Computed values

Ge₄SSe₂Te (space group No. 65) / HISS / calculated E_g^dir 0.247 eV
LiAlS2 (space group I-42d) / DSH / calculated E_g^dir 5.538 eV
Ba₃CaTe₄ (space group No. 65), -1% isotropic strain within the (001) plane / DFT-HSE06 / calculated E_g^dir 2.235 eV
BeCN₂ (space group No. 122), at 12 GPa / r²SCAN0 / calculated E_g^dir 6.757 eV
MgCd4Se5 (space group R3m) / DFT-HSE06 / calculated E_g^dir 1.726 eV
AsKP₂Zn₄ (space group No. 123) / DFT (LDA) (remark: doubtful: the gap is so narrow that the bands may be crossed or inverted) / calculated E_g^dir 0.088 eV
C₄Cs₂KPt₂Rb (space group No. 8), -3% isotropic strain within the (010) plane / DFT-PBEsol / calculated E_g^dir 0.935 eV
Ag2Cu2TiS4 (space group I-42m) / PBE0 / calculated E_g^dir 3.517 eV / VRH shear modulus G 22.68 GPa / Young's modulus (Voigt–Reuss–Hill average) 59.94 GPa / C11 93.16 GPa / C12 33.91 GPa / C13 42.06 GPa